First-principles data

When a complex of a Ta-for-Hf substitution and a Zr-for-Hf substitution (Ta<sub>Hf</sub>–Zr<sub>Hf</sub>) in polar orthorhombic HfO<sub>2</sub> (space group #29) (charge -1, spin 1, about C1 symmetry, nucleus: O with 2 Hf at 2.11 to 2.15 Å, 1 Ta at 2.18 Å and 1 Zr at 2.24 Å, 2.18 Å from the atom with the most spin) is calculated with r2SCAN on HSE06 geometries (remark: the electron may be partly the host's own; in a test radical the isotropic part was over 25% off the all-electron value), the ¹⁷O Fermi contact term is -3.20 MHz and the ¹⁷O anisotropic HFCC A<sub>aniso</sub> (A∥ = A<sub>iso</sub> + 2A_aniso) is 2.04 MHz.

We ran HSE06 on a complex of a C-for-O substitution and a Si-for-Al substitution (C<sub>O</sub>–Si<sub>Al</sub>) in alpha-Al<sub>2</sub>O<sub>3</sub> (charge +1, spin 1, about C1 symmetry, nucleus: O with 4 Al at 1.86 to 1.99 Å, 2.68 Å from the atom with the most spin) and found that its ¹⁷O Fermi contact term is -12.2 MHz, its ¹⁷O anisotropic HFCC A<sub>aniso</sub> (A∥ = A<sub>iso</sub> + 2A_aniso) is -3.49 MHz, its nuclear quadrupole coupling constant of ¹⁷O is 2.18 MHz, its quadrupolar asymmetry parameter η<sub>Q</sub> is 0.51, its Voronoi spin population of the atom is 0.042 electrons and its N<sub>s</sub>↑ − N<sub>s</sub>↓ in the atom's PAW sphere is 0.003 electrons.

We ran DD-PBE0 on HSE06 geometries on Cl on O's site next to Ta on Zr's site in monoclinic ZrO2 (space group P21/c) (charge -1, spin 1/2, on the O site with 3 Zr at a mean 2.09 Å, about C1 symmetry, nucleus: O with 2 Zr at 2.06 to 2.13 Å and 1 Ta at 2.09 Å, 2.09 Å from the atom with the most spin) (remark: this charge is never the stable one) and found that its ¹⁷O Fermi contact term is 2.49 MHz, its ¹⁷O anisotropic HFCC A<sub>aniso</sub> (A∥ = A<sub>iso</sub> + 2A_aniso) is -2.62 MHz and its Voronoi spin population of the atom is 0.025 electrons.